DFT results

| crystal | case | method | remark | log10(R_W(110)/R_SiOCH) for uptake at 150 °C | log10(R_W(110)/R_SiOCH) for uptake at 250 °C | log10(R_W(110)/R_SiOCH) for uptake at 350 °C |
|---|---|---|---|---|---|---|
| W(110) (bare) versus SiOCH, represented by methylated amorphous SiO2 with 2.8 Si–CH3 and 1.4 OH per nm² | initial uptake of tetrakis(dimethylamido)hafnium after the inhibitor bis(dimethylamino)dimethylsilane (100 Pa; a full layer wherever it stays), under 10 Pa of precursor | transition-state theory on optB88-vdW//r2SCAN+rVV10 (no better than guessing on published processes) | r2SCAN+rVV10 missed its lab check on sticking probabilities; first steps on ideal surfaces, not a film's selectivity; one patch of a glass that a learned potential made; the slab may have a lower form; this approach missed its lab check on selectivity; uptake on SiOCH is rough; uptake on W(110) may be too high | -15.7 | -12.9 | -11.1 |